- TiTaC2 (R-3m), (10-10) surface, 4.5 Å film: MACE-MPA-0 (machine-learned potential) γ_surf 3.69 J m-2
- tetragonal zirconium(IV) oxide, (1 0 0) surface plane, 9.0 Å thick film: revPBE γ_surf 1.26 J m-2; vs experimental value: ZrO2 (tetragonal, P42/nmc): mean surface energy = 0.9 J/m² (nanostructure, surface enthalpy, nanocrystalline samples, area from XRD crystallite size, oxide melt solution calorimetry)
- CaCuP (P63/mmc), (11-20) surface, 8.0 Å film: r2SCAN γ_surf 1.19 J m-2
- trigonal ordered Hf0.5Ti0.5N (P-3m1, trigonal), (10-10) surface plane, 10.5 Å thick film: LDA (remark: doubtful: it includes the strain energy of another functional's geometry) γ_surf 2.09 J m-2